Simulation summary

1. SiC [P42/mnm], -0.8% equibiaxial strain in (001): EDIP (force field) energy relative to the unstrained cell 1.641 meV/atom, mean in-plane stress, positive in tension -2.860 GPa
2. CrMn2Pt [P4/mmm]: DFT-LDA (remark: doubtful) formation energy -0.11 eV/atom
3. ZrNiSi2 [P4/nmm]: PET-OMat-S (machine-learned potential) elastic constant C44 117.8 GPa, Poisson's ratio (Hill average) 0.227, longitudinal speed of sound in a polycrystal 6.703 km/s, transverse speed of sound in a polycrystal 3.986 km/s, elastic Debye temperature 530.3 K
4. hafnium vanadium oxide (HfV2O4) [Imma]: r2SCAN meta-GGA hole mass (harmonic mean over directions) 1.357 m_e, largest spin moment on one atom 2.143 μB
5. sphalerite-type CdSe: DFT (PBEsol) mean lattice thermal conductivity at 300 K 8.981 W/(m K), mean lattice thermal conductivity at 300 K with a single isotope of each element 9.318 W/(m K) [observed: CdSe (wurtzite, P63mc): thermal conductivity = 0.09 W/(cm K) (300 K)]
6. magnesium rhodium copper boride (MgRh2CuB) [P4/mmm]: AM05 (remark: doubtful) density of states within about 0.2 eV of the Fermi level 0.118 states/eV per atom
7. titanium vanadium molybdenum nitride (Ti2VMoN2) [Imm2], under uniaxial strain of -1% in the [001] direction: r2SCAN meta-GGA lattice constant a 4.035 Å, lattice constant b 4.256 Å, lattice constant c 8.261 Å, density 6.336 g/cm³, mean distance to the nearest neighbour 1.996 Å, shortest distance from Ti to its first shell of neighbours 2.005 Å
8. yttrium aluminum fluoride (YAlF6) [Fm-3m], -3% equibiaxial strain in (001): HISS volume 14.8 Å³/atom
9. Na3TaSe2Po2 [Fmm2]: DFT (PBEsol) (remark: without LO-TO splitting) highest zone-center phonon 276 cm-1
10. Nb2Ru2CN3 [P2/m]: r2SCAN meta-GGA calculated band gap 0.00 eV
11. strontium lead sulfide (SrPb3S4) [R-3m], under uniaxial strain of -1% in the [1-100] direction: DFT (PBEsol) (remark: doubtful) mean electronic relative permittivity 10.88, long-wavelength refractive index (mean over directions) 3.298
12. MgIn2GeN4 [I-42m]: TASK calculated band gap 1.86 eV